crystal  symmetry  system  method  remark  result
CaRh3Ga2  P6/mmm  Pb substituting for Ga, 1 in 12  HSE  -  density of states within about 0.4 eV of the Fermi energy 0.369 states/eV per atom
La6RhTe2  P-62m  bromine at the tellurium position, 25% Br  r²SCAN  -  density of states within about 0.4 eV of the Fermi energy 0.963 states/eV per atom
PtAu  R-3m  nickel at the platinum position, 1 in 16  LDA  -  density of states within about 0.4 eV of the Fermi energy 0.758 states/eV per atom
TaMnRh6  P4/mmm  hafnium at the tantalum position, 1 in 4  GGA-PBEsol  -  density of states within about 0.4 eV of the Fermi energy 0.959 states/eV per atom; spin polarization near EF 23.80 %; net spin magnetization integrated over the cell 10.64 Bohr magnetons; maximum local spin moment 3.138 Bohr magnetons
PtRh2S4  I41/amd  -  GGA-PBEsol  -  density of states within about 0.4 eV of the Fermi energy 0.513 states/eV per atom
Pt2PdAu9  P4/mmm  neutral Au vacancy (site 1 of 4), 24-atom cell  TM  -  density of states within about 0.4 eV of the Fermi energy 0.484 states/eV per atom
A15 Ti3Ir  -  magnesium at the iridium position, 12.5% Mg  SCAN+rVV10  -  density of states within about 0.4 eV of the Fermi energy 1.279 states/eV per atom
LiRuO3  R-3c  -  r²SCAN  doubtful: a missing or small moment may come from starting with too little spin, or none  density of states within about 0.4 eV of the Fermi energy 0.617 states/eV per atom